DFT results

an N vacancy with added F near the interface of Al2SiO5 on GaN(0001), 0.8 Å into the GaN from interface 2, the N face, (000-1), of GaN against Al2SiO5
functional: HISS
remark: one site in one model; includes a wider rearrangement of the stack; not checked against measurements
passivation energy referenced to molecular F2 (negative = exothermic, EF at mid-gap of GaN): -4.88 eV
reaction energy of passivation by HF with 1/2 H2 released (negative if exothermic), EF at mid-gap of GaN: -1.84 eV

O vacancy with added F near the interface of Hf0.5Zr0.5O2/SiO2 on Si(001), 0.1 Å into the amorphous SiO2 from interface 2, the first interface of SiO2 with Hf0.5Zr0.5O2
functional: HSE06
remark: one site in one model; not checked against measurements
reaction energy ΔE for passivation with a reservoir of F2 molecules (Fermi level in the middle of the silicon band gap, negative when exothermic): -5.71 eV
passivation energy with HF, releasing 1/2 H2 (negative if exothermic, Fermi level at Si midgap): -2.80 eV